Computed values

Ba5Ga5Sn in #187, +1.2% biaxial strain parallel to (0001); HSE06; volume: 31.9 Å^3/atom
Ba4Hf3O10 in #139, -3% [001] uniaxial strain; HSE06; volume: 15.0 Å^3/atom
Co2Ni2CuAl5 in P2/m; PBEsol; volume: 11.8 Å^3/atom
Sr3N2 in #12, -1.5% [100] uniaxial strain; PET-OMat-S (machine-learned potential); volume: 22.3 Å^3/atom
LaAg7O12 in #204; SevenNet-l3i5 (machine-learned potential); volume: 12.9 Å^3/atom
MgCd4S3Te2 in R3m, +3% uniaxial strain along [0001]; HSE06; volume: 29.2 Å^3/atom
TiCo2Al5 in #139; EAM (force field) (remark: doubtful: it relaxed to a cell whose proportions differ from the given one's by over 8%); volume: 15.3 Å^3/atom
C6H3Cl3 in #15; PET-OMAD-S+D3(BJ) (machine-learned potential); volume: 13.8 Å^3/atom
Hf3Ge2 in P4/mbm, -1.2% biaxial strain in the (001) plane; r2SCAN; volume: 18.5 Å^3/atom
Mg2LaTaO6 in #146; HSE06; volume: 12.0 Å^3/atom
CaCu2Sn2 in #63; SevenNet-0 (machine-learned potential); volume: 21.8 Å^3/atom
Ga2B3N5 in #8, -1.5% biaxial strain parallel to (010); r2SCAN; volume: 7.7 Å^3/atom
HgIrLi2 in I4/mmm; PET-OMat-S (machine-learned potential); volume: 15.0 Å^3/atom
SrHOCl in P3m1; HSE06; volume: 19.2 Å^3/atom
Mg3N2 in P-3m1; HSE06; volume: 11.4 Å^3/atom
Na2IrBr5 in #123; PBEsol; volume: 30.4 Å^3/atom